With r2SCAN, we obtain for tetragonal AlRhZn₂ [I4/mmm] a CIE 1976 lightness of 72, an a* coordinate in CIELAB color space of 2, a CIE 1976 b* coordinate of 0.00 and a C* value in CIELAB color space of 2.
With r²SCAN+rVV10 shifted to the HSE06 gap, we obtain for tetragonal AsLiNa₂Se₄ [I-4] a computed excess of the optical onset over the energy gap of 0.39 eV, a direct-transition absorption onset at α = 10 × 10⁴ cm⁻¹ of 2.99 eV, an absorption coefficient at 589 nm from direct transitions of 0.66 per μm and a photovoltaic efficiency limit of a 0.5 μm film from direct optical transitions of 16.0 %.
With r2SCAN, we obtain for orthorhombic Ga₃LaZr [Cmcm] an average net Bader charge per La atom of 1.42 e, an average net Bader charge per Zr atom of 1.37 e and an average net Bader charge per Ga atom of -0.93 e.
Calculations on trigonal Cl₆CsInPb [P312] with r²SCAN+rVV10 yield an In–Cl nearest-neighbor distance of 2.53 Å, a Pb–Cl nearest-neighbor distance of 2.89 Å and a Cs–Cl nearest-neighbor distance of 3.43 Å.
With r2SCAN, we obtain for MnIrGe [P-62m] a G of 72.5 GPa, a Young's modulus E of 191 GPa, a Poisson's ratio of 0.32, a D_calc of 11.8 g/cm3, an inverse volume compressibility of 175 GPa and an A^U of 0.06.
Calculations on trigonal Be₂H₈MgSr [P-3] with r²SCAN shifted to the HSE06 gap yield a static index of refraction (electronic only) of 1.78, a high-frequency dielectric constant of 3.18, a n(589 nm) of 1.82, a birefringence Δn at long wavelengths of 0.013, a double refraction for 589 nm light of 0.014 and an Abbe value of 30.
Calculations on monoclinic As₂O₇Pd₂ [C2/c] with r2SCAN yield an average net Bader charge per Pd atom of 1.03 e, an average net Bader charge per As atom of 2.79 e and an average net Bader charge per O atom of -1.09 e.
With r2SCAN, we obtain for trigonal Cu₃Hf₂In₂Ni [P3m1] a shortest Cu–Cu bond length of 2.44 Å, a Ni–Cu nearest-neighbor distance of 2.49 Å, a Ni–In nearest-neighbor distance of 2.59 Å, a Cu–In nearest-neighbor distance of 2.62 Å, a Hf–Ni nearest-neighbor distance of 2.64 Å and a Hf–Cu nearest-neighbor distance of 2.69 Å.
With r²SCAN+U+rVV10, we obtain for triclinic Ag₂Br₈KMo [P-1] a site-projected magnetic moment of Mo of 2.12 μ_B.
With r2SCAN, we obtain for AgZn3Al2 [Pmc21] a worst-axis resistivity scaling figure of merit ρ0 × λ of 18.8 ×10⁻¹⁶ Ω m².
With r²SCAN shifted to the HSE06 gap, we obtain for trigonal HfInNbO₆ [P-31c] a static index of refraction (electronic only) of 2.13, a high-frequency dielectric constant of 4.53, a n(589 nm) of 2.18, a birefringence Δn at long wavelengths of 0.143, a double refraction for 589 nm light of 0.151 and an Abbe value of 28.
With r2SCAN, we obtain for orthorhombic CoIr₅W₂ [Amm2] an average volume per atom of 14 Å3/atom.
Calculations on tetragonal BaCo₂GeP [I4mm] with r2SCAN yield a 4p orbital population per Ge atom (occupied states) of 3.3, a centre of gravity of the occupied Ge 4p states with respect to the Fermi energy of -3.11 eV, a 3p orbital population per P atom (occupied states) of 4.0 and a centre of gravity of the occupied P 3p states with respect to the Fermi energy of -4.41 eV.
With r2SCAN, we obtain for tetragonal Ba₂Ga₄Ge₃Sn [P-4m2] a R(450 nm) of 61 %, a R(550 nm) of 56 %, a R(633 nm) of 54 % and a R(650 nm) of 54 %.
With r2SCAN, we obtain for monoclinic B₄Ti₃W [Pm] a single-crystal elastic constant C46 of 6.2 GPa.
Calculations on Cu5Au2Ga2 [P-1] with r2SCAN yield a Fermi-level density of states g(EF) in the presence of SOC of 0.25 per eV per atom.
Calculations on monoclinic C₁₀H₁₈N₂O₇ [Pc] with r²SCAN+rVV10 yield a G of 10.9 GPa, a Young's modulus E of 28.1 GPa, a Poisson's ratio of 0.29, a D_calc of 1.65 g/cm3, an inverse volume compressibility of 22.7 GPa and an A^U of 0.38.
Calculations on rhombohedral Ru₃Sb₂Ti₂ [R3m] with r2SCAN yield a Ru–Sb nearest-neighbor distance of 2.62 Å and a Ti–Ru nearest-neighbor distance of 2.63 Å.
Calculations on trigonal Au₂BaP₂Sr [P-3m1] with r2SCAN yield an Au–P nearest-neighbor distance of 2.53 Å, a Sr–Au nearest-neighbor distance of 3.28 Å and a Ba–P nearest-neighbor distance of 3.41 Å.
With r²SCAN+U, we obtain for tetragonal Cu₂MnO₄ [I4₁/amd] a ΔHf of -1.1 eV per atom.
With r2SCAN, we obtain for monoclinic disodium selenite [P2₁/c] a pressure derivative of the band gap of -12.2 meV/GPa, a computed V(dE_g/dV) of 0.44 eV, a computed hydrostatic deformation potential of the lowest direct gap (dE/d ln V) of 0.34 eV and an inverse volume compressibility of 36.3 GPa.
Calculations on orthorhombic MoNbPd₆ [Pmm2] with r2SCAN (remark: metallic, and in good metals electrons carry most of the heat) yield a B/G of 2.87, a speed of sound (longitudinal) of 5.33 km s⁻¹, a S-wave velocity VS of 2.60 km s⁻¹, a vm of 2.92 km s⁻¹, a Debye temp. of 352 K and a minimum lattice thermal conductivity of 0.96 W/m-K.
With r²SCAN+U, we obtain for rhombohedral BiF₆Mo [R-3] a G of 13.2 GPa, a Young's modulus E of 30.9 GPa, a Poisson's ratio of 0.17, a D_calc of 5.36 g/cm3, an inverse volume compressibility of 12.0 GPa and an A^U of 7.2.
Calculations on triclinic C₁₀H₈N₂O₆V₂Zn [P-1] with r²SCAN+rVV10 yield an effective mass of electrons at an angle of 4° to the crystallographic b axis of 6.0 m_e and an effective mass of electrons at an angle of 5° to the normal of the (100) plane of 22 m_e.
With r²SCAN+rVV10, we obtain for triclinic C₁₈H₁₈N₄O₁₀S₂ [P-1] a mean C Bader volume of 10.6 Å^3, a mean H Bader volume of 4.7 Å^3, a mean O Bader volume of 16.9 Å^3, a mean N Bader volume of 9.4 Å^3 and a mean S Bader volume of 5.0 Å^3.
Calculations on monoclinic HfNbO₄ [P2₁/c] with r2SCAN yield a Fermi-level density of states g(EF) in the presence of SOC of 0.11 per eV per atom and a cohesive energy including spin-orbit coupling of 7.16 eV per atom.
Calculations on MnGaRhO6 [P42nm] with r²SCAN+U yield an absolute value of the nuclear quadrupole coupling constant of gallium of 9.93 MHz, a highest pure quadrupole resonance frequency of gallium of 5.15 MHz, an electric field gradient Vzz at Rh of 14.9 ×10²¹ V/m² and an electric field gradient asymmetry η at the rhodium nucleus of 0.03.
Calculations on monoclinic Cu₄Ni₃Zn [C2/m] with r2SCAN yield a magnetization M of 0.0 μ_B/atom.
Calculations on monoclinic Ag₂Cu₂F₅ [Cm] with r2SCAN yield a magnetization M of 0.1 μ_B/atom.
Calculations on rhombohedral AgAl₂Au₄Y [R-3m] with r2SCAN yield a worst-axis resistivity scaling figure of merit ρ0 × λ of 20.0 ×10⁻¹⁶ Ω m².
Calculations on monoclinic CdO₆Se₂Sr [P2₁/c] with r2SCAN yield a Se–O nearest-neighbor distance of 1.70 Å, a Cd–O nearest-neighbor distance of 2.23 Å and a Sr–O nearest-neighbor distance of 2.47 Å.
With r2SCAN, we obtain for Na2LiSc3Se6 [C2/m] a me* (DOS) of 1.9 m_e, a NC (300 K) of 6.6e+19 cm⁻³, a CB1–CB2 separation of 0.20 eV, a hole mass of 0.59 m_e, a density-of-states mass md* for holes of 1.3 m_e and a hole effective density of states (Nv) at room temperature of 3.9e+19 cm⁻³.